Relaxed structures from a DFT study of interstitial O near the interface of ZrO2/SiO2 on Si(001)

They can include metastable forms and reference structures, such as a clean host or a free molecule. Learned potentials proposed many of the starting structures, and made any amorphous part.

A periodic cell (H8O261Si244Zr66), relaxed in HSE06:
579
Lattice="10.8885 10.8885 0 -10.8885 10.8885 0 1.0815 -0.3679 38.1182" pbc="T T T"
O -2.585 8.117 0.22
O -8.037 13.613 0.169
O 2.849 13.633 0.163
O -2.568 19.002 0.231
Si -1.442 9.27 0.277
Si -6.861 14.737 0.3
Si 4.03 14.751 0.291
Si -1.427 20.156 0.288
Si 1.592 1.727 0.431
Si 1.997 7.053 0.386
Si -6.794 9.397 0.45
Si 4.1 9.39 0.445
Si 1.595 12.627 0.423
Si 2.001 17.947 0.387
Si -3.709 6.981 0.499
Si -3.687 17.863 0.516
Si -1.714 3.57 0.636
Si -3.388 12.689 0.592
Si 7.503 12.681 0.591
Si -1.716 14.467 0.637
Si 0.229 8.152 1.55
Si -8.068 10.948 1.648
Si 2.822 10.954 1.626
Si 0.241 19.037 1.571
Si 3.017 5.459 1.73
Si -2.417 10.908 1.733
Si 8.477 10.903 1.738
Si -5.223 13.671 1.68
Si 5.669 13.68 1.663
Si 3.024 16.356 1.73
Si -2.61 5.385 1.793
Si -5.266 8.2 1.766
Si 5.631 8.195 1.766
Si -2.583 16.277 1.824
Si 0.1 2.757 1.872
Si 0.099 13.653 1.868
Si -1.144 6.799 2.975
Si -9.363 9.534 3.025
Si 1.51 9.55 2.994
Si -6.625 12.274 3.003
Si 4.264 12.288 2.976
Si -1.106 17.685 3.02
Si 1.554 4.157 3.085
Si -6.552 6.802 3.145
Si 4.33 6.804 3.139
Si -3.87 9.58 3.065
Si 7.029 9.569 3.071
Si 1.554 15.055 3.079
Si -1.106 1.289 3.213
Si -3.969 4.106 3.175
Si -1.115 12.189 3.207
Si -3.972 15 3.179
Si 0.152 5.486 4.402
Si -7.978 8.191 4.411
Si -2.501 8.168 4.378
Si 2.889 8.207 4.373
Si -5.266 10.924 4.41
Si 5.624 10.946 4.373
Si -7.958 13.636 4.41
Si 2.924 13.639 4.387
Si -2.488 19.049 4.402
Si -2.541 2.705 4.458
Si -10.633 10.836 4.523
Si 0.245 10.843 4.508
Si -2.549 13.603 4.459
Si 0.21 16.379 4.461
Si -5.25 5.467 4.553
Si 5.632 5.473 4.553
Si 1.468 6.877 5.705
Si 4.26 9.593 5.726
Si -1.155 4.087 5.794
Si 4.242 4.107 5.837
Si -3.834 6.834 5.821
Si 7.042 6.833 5.832
Si -6.602 9.543 5.787
Si -1.18 9.512 5.802
Si 6.981 12.246 5.801
Si -9.278 12.259 5.814
Si -3.925 12.271 5.808
Si 1.594 12.277 5.793
Si -1.165 14.988 5.795
Si 4.251 14.968 5.822
Si 1.569 17.73 5.804
Si -1.151 20.381 5.823
Si 2.787 5.516 7.034
Si 5.641 8.262 7.087
Si -2.541 10.896 7.137
Si 8.366 10.879 7.144
Si 0.228 2.732 7.165
Si -2.496 5.446 7.182
Si -5.225 8.188 7.162
Si 0.173 8.174 7.168
Si -7.931 10.906 7.191
Si 2.938 10.928 7.164
Si -5.256 13.636 7.19
Si 0.206 13.622 7.154
Si 5.639 13.615 7.159
Si -2.499 16.335 7.204
Si 2.912 16.357 7.16
Si 0.212 19.043 7.193
Si 4.049 7.02 8.283
Si -1.16 1.357 8.501
Si -3.882 4.075 8.519
Si 1.586 4.131 8.513
Si -6.588 6.803 8.517
Si -9.309 9.523 8.528
Si -3.856 9.54 8.53
Si 7.021 9.536 8.525
Si 1.515 9.582 8.49
Si -1.156 12.231 8.499
Si 4.315 12.263 8.54
Si 1.565 14.996 8.516
Si -1.143 6.803 8.556
Si -6.563 12.26 8.562
Si -3.79 14.88 8.555
Si -1.133 17.686 8.567
O 4.778 5.938 9.231
Si 2.991 2.793 9.881
Si -5.233 5.437 9.886
Si 0.218 5.439 9.905
Si -7.928 8.173 9.89
Si -2.516 8.168 9.907
Si 8.371 8.157 9.907
Si 2.872 8.272 9.851
Si -5.183 10.9 9.909
Si 0.156 10.874 9.862
Si 5.698 10.909 9.889
Si 11.072 10.864 9.862
Si -2.478 13.532 9.919
Si 8.359 13.59 9.879
Si 2.958 13.662 9.862
Si 0.22 16.319 9.92
Si -5.009 16.072 10.136
Si 1.585 1.378 11.103
Si 1.581 12.246 11.103
Si -1.188 4.076 11.221
Si -3.892 6.802 11.249
Si 1.62 6.804 11.222
Si -6.522 9.519 11.235
Si 4.368 9.515 11.208
Si -1.167 14.95 11.248
Si 7.082 6.781 11.329
Si -1.162 9.51 11.299
Si 9.715 9.525 11.29
Si -3.835 12.202 11.345
Si 7.037 12.237 11.308
Si 4.328 14.978 11.294
Si 1.598 17.697 11.252
Si 4.382 3.963 11.44
Si -7.899 10.965 12.444
Si 2.991 10.951 12.432
Si 0.189 2.645 12.463
Si 0.206 13.517 12.479
Si -2.538 5.45 12.602
Si 3.009 5.493 12.627
Si 0.253 8.141 12.602
Si 2.981 16.385 12.634
Si 0.233 19.049 12.615
Si -5.198 8.16 12.671
Si 5.695 8.152 12.657
Si -2.532 10.809 12.749
Si 8.339 10.837 12.72
Si 5.689 13.604 12.684
Si -2.474 16.318 12.677
Si -5.16 13.51 12.806
Si 1.556 4.032 13.732
Si 1.56 14.911 13.748
Si -9.203 9.592 13.777
Si 1.689 9.582 13.772
Si -1.139 6.798 13.957
Si -6.594 12.132 14.033
Si -1.082 12.19 13.969
Si 4.298 12.186 13.96
Si 9.795 12.196 13.952
Si -1.097 17.689 14.016
Si -6.624 6.893 14.086
Si 4.273 6.901 14.086
Si -3.837 14.98 14.105
Si 7.027 14.994 14.053
Si -3.872 9.445 14.199
Si 7.018 9.46 14.174
Si 2.631 2.503 15.111
Si 0.062 5.16 15.093
Si 2.645 13.388 15.11
Si 0.102 16.044 15.138
Si 0.57 0.172 15.192
Si -2.151 2.95 15.221
Si 0.585 11.052 15.193
Si -7.609 8.735 15.259
Si 3.3 8.761 15.252
Si -5.781 10.33 15.312
Si 5.119 10.386 15.26
Si -2.119 13.835 15.257
Si -5.017 5.743 15.355
Si 5.875 5.752 15.363
Si -2.627 7.818 15.505
Si 8.263 7.835 15.511
O 1.55 1.397 15.635
O 1.588 12.259 15.632
O -1.032 4.065 15.69
O -0.994 14.945 15.728
O -3.801 6.732 15.805
O 7.083 6.754 15.801
H 0.839 5.784 16.186
H 0.904 16.638 16.229
O 3.045 3.32 16.452
O 3.05 14.198 16.459
O 0.341 10.233 16.594
O -2.667 13.065 16.59
O 8.184 13.083 16.56
O 0.33 21.127 16.593
O 2.519 8.649 16.722
H -5.498 10.735 16.718
H 5.4 10.816 16.659
O 2.488 19.513 16.724
O 5.14 5.406 16.775
O 5.143 16.271 16.767
O -1.96 8.084 16.991
O -1.977 18.986 17.006
Si 1.312 9.356 17.57
Si 1.297 20.246 17.571
O -4.389 14.441 17.936
Si 2.595 3.383 18.003
O -0.833 5.925 18.045
Si 2.594 14.269 18.008
O 6.49 14.427 17.966
O -0.833 16.821 18.047
O 1.084 3.999 18.137
Si -3.003 13.615 18.073
Si 7.882 13.608 18.06
O 1.082 14.884 18.147
Si 5.332 4.642 18.176
Si -1.08 7.513 18.241
Si 5.329 15.527 18.179
O 0.36 8.247 18.257
Si -1.093 18.408 18.251
O 0.341 19.151 18.273
O -1.648 3.488 18.534
O -8.233 12.792 18.621
O 2.658 12.79 18.628
O -1.651 14.389 18.558
O 3.846 4.194 18.671
Si -0.374 4.507 18.698
O -8.902 10.262 18.721
O 1.985 10.259 18.731
O 3.84 15.087 18.675
Si -0.373 15.405 18.706
O 7.501 12.397 19.033
O -3.41 12.422 19.057
O -4.946 5.566 19.356
O 5.948 5.558 19.36
Si -8.825 11.642 19.568
Si 2.064 11.64 19.575
O -1.847 7.765 19.675
O -1.86 18.649 19.686
O 0.558 1.235 19.956
O 0.56 12.125 19.96
O -4.242 10.116 20.055
O 6.65 10.109 20.053
O -0.172 4.742 20.274
Si -3.355 11.459 20.338
Si 7.538 11.454 20.331
O -0.166 15.648 20.281
O -1.769 11.145 20.539
O 9.121 11.138 20.548
Si -4.515 5.205 20.877
O -7.952 11.478 20.914
O 2.937 11.475 20.919
Si -4.513 16.091 20.883
Si -0.493 1.023 21.139
Si -0.496 11.914 21.139
O -3.069 4.561 21.161
O -3.067 15.448 21.168
Si -1.683 8.005 21.276
Si -1.687 18.893 21.285
Zr -4.912 8.825 21.373
Zr 5.977 8.822 21.372
O -5.605 15.058 21.522
O 5.282 15.06 21.518
O -4.535 6.673 21.579
O 6.353 6.672 21.582
O -0.513 8.96 21.665
O -3.819 12.119 21.729
O 7.064 12.122 21.715
O -0.516 19.848 21.672
O 3.257 5.773 21.768
O 3.255 16.661 21.768
Zr -1.17 4.473 21.89
Zr -1.168 15.364 21.893
O -0.851 2.414 21.957
O -6.752 8.246 21.97
O 4.137 8.246 21.976
O -0.852 13.305 21.957
O -1.564 6.6 22.131
O -3.033 8.582 22.076
O 7.852 8.583 22.086
O -1.565 17.49 22.14
O 2.855 3.164 22.241
O 2.856 14.053 22.243
Si 3.896 4.38 22.286
O 1.548 7.691 22.261
Si 3.896 15.269 22.285
O 1.548 18.581 22.261
O 0.172 0.289 22.425
O 0.161 11.177 22.427
Si 3.017 7.195 22.479
Si 3.018 18.085 22.478
O -5.505 10.292 22.668
O 5.384 10.291 22.665
Zr -7.749 11.931 22.831
Zr 3.14 11.932 22.835
O 0.392 4.808 23.236
Zr 0.69 9.235 23.215
O 0.393 15.698 23.24
Zr 0.692 20.124 23.217
Zr -3.31 6.648 23.403
O -8.301 9.972 23.374
O 2.585 9.971 23.374
Zr -3.311 17.536 23.41
Zr -4.309 11.762 23.623
Zr 6.581 11.763 23.614
O -6.011 12.835 23.678
O 4.88 12.837 23.675
O 1.607 1.828 23.823
O 1.604 12.717 23.821
O 3.857 4.602 23.939
O -4.42 5.036 23.942
O 3.858 15.492 23.939
O -4.421 15.923 23.945
O -2.035 4.89 24.021
O -2.035 15.778 24.027
Zr -0.453 1.554 24.052
O 3.345 7.217 24.145
O -5.005 7.631 24.141
O 5.882 7.629 24.146
Zr -0.455 12.443 24.054
O -2.475 12.903 24.102
O 8.415 12.902 24.096
O 3.347 18.107 24.144
Zr -6.452 9.218 24.237
Zr 4.436 9.217 24.234
Zr 1.851 3.841 24.255
Zr 1.852 14.729 24.256
Zr -0.467 6.04 24.828
O 0.571 7.847 24.782
O 10.639 10.635 24.85
Zr -0.467 16.928 24.833
O 0.572 18.735 24.783
O -2.169 7.458 24.872
O -0.251 10.636 24.851
O -2.169 18.347 24.877
O -4.657 10.173 24.993
O 6.232 10.175 24.988
Zr 5.031 5.946 25.105
Zr -3.377 14.526 25.146
Zr 7.512 14.525 25.142
Zr 5.033 16.836 25.102
O -7.175 11.213 25.197
O 3.713 11.216 25.192
O 0.114 3.082 25.357
O 0.115 13.971 25.359
O 1.375 5.494 25.558
O -4.313 12.589 25.63
O 6.578 12.59 25.625
O 1.376 16.382 25.56
Zr -6.354 13.095 25.826
Zr 4.537 13.096 25.823
O 2.712 3.032 25.997
O 2.714 13.919 25.996
Zr 2.138 7.324 26.138
O -7.18 8.773 26.142
O 3.707 8.774 26.139
O -5.299 14.916 26.06
O 5.592 14.917 26.056
Zr 2.14 18.212 26.139
O -4.19 6.288 26.454
O 6.698 6.286 26.456
O 3.752 6.039 26.639
O -2.286 9.78 26.633
O 8.604 9.779 26.632
O 3.754 16.927 26.637
O -1.107 6.017 26.706
O -1.107 16.905 26.71
Zr -2.586 7.597 26.884
Zr 8.302 7.596 26.887
Zr -0.368 10.435 26.917
Zr 10.522 10.434 26.917
Zr -4.08 10.668 26.872
Zr 6.81 10.667 26.867
O 1.474 0.795 27.003
O -2.897 3.764 27.04
O 1.285 9.141 27.01
Zr -7.859 10.476 27.037
Zr 3.029 10.477 27.034
O 1.473 11.684 27.003
O -2.898 14.652 27.045
O 1.285 20.029 27.011
O -0.953 1.475 27.168
O -0.954 12.364 27.17
Zr 0.94 2.738 27.262
Zr 0.94 13.627 27.262
O -6.175 11.794 27.467
O 4.715 11.793 27.463
O -4.396 8.848 27.699
O 6.494 8.848 27.699
Zr -4.385 4.926 28.019
Zr -4.385 15.815 28.023
O -0.908 7.958 28.133
O -0.908 18.845 28.137
O 1.894 6.881 28.19
O 1.897 17.771 28.191
O -0.496 3.939 28.328
O -3.623 12.041 28.31
O 7.265 12.041 28.305
O -0.495 14.828 28.33
O 2.253 3.772 28.453
Zr -1.996 13.392 28.545
Zr 8.892 13.391 28.541
O 2.253 14.661 28.452
Zr 3.361 5.479 28.639
O -5.973 14.573 28.603
O 4.916 14.572 28.598
Zr 3.363 16.368 28.638
O -2.856 6.196 28.673
O -2.857 17.085 28.676
Zr -0.925 5.889 28.877
Zr -0.926 16.777 28.882
O -5.68 6.406 28.986
O 5.207 6.407 28.987
O -8.09 9.695 29.02
O 2.8 9.695 29.017
O -0.265 10.349 29.017
O 10.625 10.349 29.017
Zr 0.836 8.532 29.126
Zr 0.836 19.42 29.128
Zr 5.605 12.779 29.348
Zr -5.283 12.78 29.352
O 0.888 1.892 29.53
Zr -5.107 8.341 29.543
Zr 5.782 8.342 29.543
O 0.888 12.78 29.529
O -3.586 14.36 29.563
O 7.302 14.359 29.558
O -5.48 10.507 29.809
O 5.408 10.507 29.807
O -7.161 12.412 30.038
O 3.727 12.411 30.034
O 0.159 6.972 30.258
O 0.16 17.86 30.261
Zr 2.34 2.975 30.361
O -1.647 12.755 30.436
O 9.24 12.753 30.432
Zr 2.341 13.863 30.359
O 2.867 5.116 30.52
O -3.5 8.241 30.547
O 7.387 8.238 30.55
O 2.87 16.004 30.519
Zr -7.277 10.374 30.677
Zr 3.611 10.374 30.675
Zr -0.004 11.384 30.75
Zr 10.884 11.384 30.75
O -1.333 4.641 30.935
O -1.333 15.534 30.933
O 0.927 9.379 31.04
O 0.923 20.268 31.043
O -6.448 8.501 31.07
O 4.441 8.502 31.071
O -5.037 13.392 31.419
O 5.851 13.389 31.414
Zr -2.966 14.146 31.571
Zr 7.922 14.145 31.566
O 1.948 0.881 31.774
O 1.949 11.77 31.772
O 1.068 3.697 31.856
O 1.068 14.588 31.853
Si -3.175 8.433 32.116
Si 7.714 8.433 32.118
O 3.526 3.412 32.223
Si -0.299 4.51 32.156
O 3.526 14.298 32.221
Si -0.299 15.4 32.153
O -3.814 4.947 32.253
Zr 0.277 7.902 32.321
O -3.808 15.836 32.27
Zr 0.277 18.792 32.325
O 2.426 7.23 32.432
O -1.711 7.882 32.374
O 2.425 18.119 32.434
O -1.711 18.772 32.377
O -3.428 9.975 32.505
O 7.46 9.976 32.502
O -1.01 10.987 32.454
O 9.879 10.989 32.455
Zr 2.527 5.201 32.64
Zr 2.529 16.089 32.639
Si -6.055 13.501 32.688
Si 4.834 13.499 32.683
O 0.352 5.842 32.778
O -3.058 12.617 32.812
O 7.83 12.619 32.811
O 0.353 16.73 32.78
O -4.363 7.605 32.937
O 6.528 7.607 32.943
O -7.688 9.861 32.873
O 3.199 9.861 32.873
Si -2.475 11.151 33.11
Si 8.412 11.153 33.109
O -6.64 12.028 33.061
O 4.25 12.025 33.058
O 4.749 16.857 33.15
O 4.752 5.97 33.157
Zr -6.814 7.983 33.153
Zr 4.074 7.982 33.154
Si -8.149 11.387 33.16
Si 2.741 11.386 33.159
O -1.091 3.618 33.289
Si -4.495 5.958 33.276
Si 6.396 5.961 33.289
O -1.092 14.505 33.283
O -5.459 14.203 34.034
O 5.434 14.201 34.028
O 0.297 8.728 34.124
O 0.295 19.616 34.13
O 1.921 0.802 34.484
O 1.922 11.692 34.482
O 2.429 5.239 34.597
O 2.434 16.125 34.598
O -3.683 5.845 34.684
O -2.619 10.975 34.733
O 8.266 10.975 34.731
O -3.686 16.742 34.701
Si -0.888 3.452 34.94
Si -0.888 14.341 34.935
O 3.415 7.641 35.005
O 3.418 18.527 35.005
O 0.633 2.894 35.295
O 0.633 13.785 35.289
O -1.628 7.468 35.433
O -1.626 18.359 35.447
O 3.491 2.533 35.526
O -1.253 4.916 35.509
O -2.079 13.404 35.452
O 3.493 13.424 35.52
O 8.81 13.401 35.456
O -1.249 15.807 35.501
Si 1.962 1.951 35.636
Si 2.441 6.481 35.63
Si -0.141 8.15 35.557
Si 1.963 12.844 35.631
Si -5.774 13.682 35.562
Si 5.116 13.687 35.557
Si 2.445 17.367 35.63
Si -0.136 19.037 35.565
Si -2.403 6.067 35.667
O -4.676 12.469 35.702
O 6.213 12.473 35.706
Si -2.398 16.955 35.678
Si -3.065 12.146 35.751
Si 7.823 12.144 35.753
O 0.938 7.007 35.924
O 0.941 17.89 35.922
O -0.101 9.226 36.801
O -5.455 14.677 36.816
O 5.433 14.689 36.806
O -0.086 20.11 36.812
O 1.881 1.245 37.093
O 2.868 5.91 37.09
O 1.88 12.143 37.089
O 2.87 16.8 37.093
O -3.051 6.023 37.154
O -3.027 16.895 37.173
H 5.829 9.589 37.35
O -2.736 11.692 37.255
O 8.155 11.683 37.254
H -0.149 3.617 37.424
H -5.064 9.606 37.361
H -0.16 14.524 37.425
O -6.799 7.904 38.087
O 4.096 7.892 38.094
